DFT results

crystal, space group, case, experiment, method, remark, result
ScInO3, R3c, -, -, DFT (PBEsol), -, bulk modulus B 175 GPa
LiNbO3-type LiTaO3, -, -1.2% biaxial strain in the (11-20) plane, "unstrained LiTaO3 (R3c): density = 7.45 g/cm³ (single crystal, trigonal 3m); unstrained LiTaO3 (rhombohedral, R3c): a = 5.153, c = 13.755 Å", DFT (PBEsol), -, lattice parameter a 5.091 Å; c-axis length 13.57 Å; ρ 7.642 g/cm3; mean nearest-neighbour distance 1.926 Å; shortest bond length from O to its first coordination sphere 1.903 Å; maximum first-shell O–neighbour separation r_max 2.280 Å
WNbCo6, P4/mmm, +2.4% biaxial strain in the (001) plane, -, DFT (PBEsol), -, DOS near EF (about ±0.2 eV) 1.037 states/eV per atom; strain energy Es 16.85 meV per atom; average in-plane stress (tensile positive) 9.596 GPa
ordered Si0.375Ge0.625, P-43m, +0.5% biaxial strain in the (001) plane, -, GFN1-xTB (tight binding), without LO-TO splitting, top zone-centre optical mode 324 cm-1
ReAuZn2, P4/mmm, -, -, PET-OMat-S (machine-learned potential), -, "elastic stiffness c44 38.11 GPa; isotropic Poisson ratio (VRH) 0.406; speed of sound (longitudinal, polycrystalline) 3.717 km s⁻¹; transverse elastic wave velocity in the polycrystal 1.480 km s⁻¹; θD from the mean sound velocity 201.1 K"
HfNb3N4, R-3m, at 6 GPa, -, AM05, -, DOS near EF (about ±0.2 eV) 0.386 states/eV per atom
calcite-type NaNO3, -, -, -, PBE+D3, -, lowest zone-center optical phonon frequency (negative if imaginary) 55.14 cm-1
CuAl3, Pm-3m, -, -, DFT (PBE), -, ρ 3.956 g/cm3; mean nearest-neighbour distance 2.778 Å; lattice parameter a 3.929 Å; mean distance between the copper site and the 12 closest atoms 2.778 Å